Calculated properties

HSE06 on r²SCAN geometries predicts that an O atom (bonded to 3 Ga; 2.80 Å from the defect) at an O vacancy (charge +2; the missing O was bonded to 3 Ga; nearest metals Ga at 2.1 Å, Ga at 2.2 Å, Ga at 3.0 Å, Ga at 3.1 Å and Ga at 3.3 Å) in amorphous Ga2O3 (remark: such values missed their lab check; a learned potential made the glass) has a ¹⁷O quadrupole coupling constant (C_Q) of 6.72 MHz.
B3LYP-D4/C-PCM gives H3PO4-mediated Sn–O bond scission in the SnO2 model cluster Sn(OH)2F-OSn(OH)3 in water (pathway with the entering group first bound to the metal, at 1 M etchant with 3 more explicit waters) (remark: this method missed its lab check; rough, as its top isn't a saddle; the metal has fewer neighbors than in many solids, so may react far more easily than its film; the metal may hold too few waters; ωB97M-V's barriers on metals are below measured ones; forms with a further bridge, which can be much lower, were left out) a free energy rise between the two structures that determine the ωB97M-V barrier (25 °C) of 53.7 kJ/mol.
HSE predicts that F_O-F_O in ferroelectric orthorhombic HfO2 (charge +1, spin 1/2, on the O site with 3 Hf at a mean 2.10 Å and the O site with 3 Hf at a mean 2.10 Å, about C1 symmetry, nucleus: Hf with 7 O at 2.05 to 2.23 Å, 3.34 Å from the atom with the most spin) (remark: this charge is never the stable one; the electron may be partly the host's own) has a spin-up minus spin-down electron count in the atom's Voronoi cell of 0.018 electrons, a spin-up minus spin-down s occupation in the atom's PAW sphere of 0.001 electrons, a site-projected net spin of p character (PAW sphere) of 0.001 electrons and an integrated d spin density inside the atomic PAW sphere of 0.016 electrons.
r²SCAN+rVV10 predicts that the reaction O-InMe2* + OH → O-InMe(OH)* + Me (ligand's substitution by a radical; following O-H* + InMe3 → O-InMe2* + CH4; the grafted In is bonded to one O and one OH of the surface) on α-cristobalite SiO2(101) with a single-silanol density of 4.9 nm⁻² (periodic cell with a 1.63 nm² cross section) (remark: an electron probably moves, or a bond changes, on adsorption; the surface has already gained unpaired spins) has a ZPE contribution to the adsorption energy of the intact reactant of 0.05 eV.
HSE06 on r²SCAN geometries predicts that an O atom (bonded to 3 Ga; 3.23 Å from the defect) at interstitial H (charge +1; as a hydroxyl; nearest metals Ga at 2.3 Å, Ga at 2.6 Å, In at 2.7 Å, Zn at 3.0 Å and Ga at 3.2 Å) in amorphous indium gallium zinc oxide with an atomic ratio of In:Ga:Zn = 1:4:1 (remark: such values missed their lab check; a learned potential made the glass) has a ¹⁷O quadrupole coupling constant (C_Q) of 7.34 MHz.
r²SCAN+rVV10 gives an orthorhombic (Pca2_1) HfO2(111) ferroelectric capacitor with Ru(0001) electrodes at zero bias (6 cation planes thick, hcp Ru strained to fit the film, abrupt single-domain model, polarization counted from cubic fluorite, with 1/2 O removed and 1/2 N added for each outermost cation at its top interface, polarized toward the top interface, at the interface that the polarization points toward) (remark: not checked against measurements) a max. height of film O above the film's terminating cation layer of 0.47 angstrom.
one-shot HSE06 on r²SCAN+rVV10 orbitals and geometries gives a substrate-free ZrO2 film 6 cation layers thick, cut parallel to the (001) plane of the tetragonal P42/nmc crystal (reference cell for hkl: 3.6 × 3.6 × 5.2 Å, adsorbate loading per face: 1 NH3 per 26 Å²) (remark: not checked against measurements; the film left that phase as it relaxed, and what it became depends on the search; sensitive to the arrangement of H; the k-mesh can miss a band edge) a two-surface average ionization energy (IE) of 6.13 eV, an electron affinity referenced to the mean vacuum level of the two surfaces of 0.51 eV and a calculated band-gap energy (counting any surface states) of 5.62 eV.
r²SCAN predicts that an interfacial N dangling bond backed by two Si and one Ga, with H added, in Si3N4 on the polar faces of Al0.25Ga0.75N (1.3 Å into the a-Si3N4 layer from interface 1 with the (0001) metal face of Al0.25Ga0.75N) (remark: one site in one model; a lower structure may be missing; the defect moves or rebonds away from this site; not checked against measurements) has an energy gained by binding H, relative to interstitial H 5.7 Å into a-Si3N4, for E_F at the Al0.25Ga0.75N conduction-band edge of -0.72 eV.
LAK on r²SCAN geometries gives germanium-doped InSb (F-43m) with a dopant concentration of 9.0×10²⁰ atoms/cm³ (6.25% of the antimony replaced) (non-SOC calculation, ordered array of charge-neutral dopants, undoped r2SCAN+rVV10 cell parameters) (remark: not checked against measurements) a Fermi energy below the valence band edge for jellium doping of the pure host to the same hole density of 0.303 eV.
ωB97M-V/SMD//B3LYP-D4 with 12 explicit outer waters predicts that Ta(C6H4O2)2(OH)2⁻ (aq) (octahedral, singlet, ligand bound by 4 phenolic O; ligand, in any protonation state: catecholate) has a summed IAO partial charge of the outer waters of -0.24 e.
r²SCAN+rVV10 gives a free-standing (111) slab of polar orthorhombic (Pca21) HfO2 with 6 cation layers (polar axis c, with 1 × (OH⁻ added on the positive face and H⁺ added on the negative face), doped with 1 Si for Hf per 45 Å² cell, dopants in the outermost cation layer at the polarization's positive face) (remark: not checked against measurements; sensitive to the arrangement of H) a change in the vacuum level difference across the slab relative to the undoped slab (positively polarised face minus negatively polarised face) of -0.28 eV.
r²SCAN-D4//ωB97X-D3(BJ) gives the gas-phase dissociative electron attachment e⁻ + Y(NH2)(OiPr)2 → Y(OiPr)2⁻ + NH2 (remark: not checked against measurements) a thermodynamic threshold (T = 0 K) of 3.17 eV.